* tetragonal Mg$_2$SnGeP$_4$ [I$\bar{4}$, no. 82]: r2SCAN ΔH$_f$ -0.4 eV/atom
* Cl4FU [I4/m, #87]: r²SCAN+rVV10 ΔH$_f$ -2.3 eV/atom